Simulation summary

| Compound | System | Theory | Remark | O 1s BE shift (reference: mean peak position inside the amorphous SiO2, defect absent) [eV] |
|---|---|---|---|---|
| SiO2 on (001)-oriented Si | O atom (bonded to 1 Si at 1.62 Å and 1 Sb at 1.98 Å with an angle of 135°; bonded to the added Sb; 1.7 Å into the amorphous SiO2 from the interface) at a Si dangling bond (backed by three O) with Sb in place of the Si (charge 0; 3.0 Å into the amorphous SiO2 from the interface) in a stack | HSE06 ΔSCF | atoms' shifts narrowly missed their lab check; one small model of the interface | -1.52 |